First-principles data

RPBE run on CaMg4Zn(10-10) surface [#187] finished: DFT-RPBE adsorption energy E_ads of N = -0.94 eV
RPBE run on niobium sesquioxide(100) surface [#15], slab: large finished: DFT-RPBE adsorption energy E_ads of N = 0.86 eV
RPBE run on Sr5NiBi2(100) surface [#55] (remark: relaxed again to a volume 9% larger than its try's) finished: DFT-RPBE adsorption energy E_ads of N = -1.13 eV
RPBE run on RuRh2(0001) surface [#166] finished: DFT-RPBE adsorption energy E_ads of N = -0.11 eV, DFT-RPBE adsorption energy E_ads of O = 0.58 eV, RPBE adsorption energy difference E_ads(N) − E_ads(O) = -0.69 eV
RPBE run on Eu3Pt2(10-11) surface [#148] finished: DFT-RPBE adsorption energy E_ads of N = -0.05 eV
RPBE run on Ti2W2C3(201) surface [#65] finished: DFT-RPBE adsorption energy E_ads of N = -1.84 eV
RPBE run on SrTi2N3(010) surface [#71] finished: DFT-RPBE adsorption energy E_ads of N = 1.05 eV
RPBE run on Sc5Co4Ni4Si2 [I41/a], (100) surface finished: DFT-RPBE adsorption energy E_ads of N = -1.44 eV